Calculated properties

MoTiNb2 (#225) by SevenNet-0 (machine-learned potential) (remark: without LO-TO splitting) -> top optical phonon 144 cm⁻¹
Fe7Mn (#225) by SevenNet-l3i5 (machine-learned potential) (remark: without LO-TO splitting) -> top optical phonon 170 cm⁻¹
Sr4SnSe5 (R-3m) by GGA-PBEsol (remark: without LO-TO splitting) -> top optical phonon 193 cm⁻¹
SrCu2SiSe2Te2 (C2), on the lattice of BaCu2SiSe2Te2 by GGA-PBEsol (remark: without LO-TO splitting) -> top optical phonon 381 cm⁻¹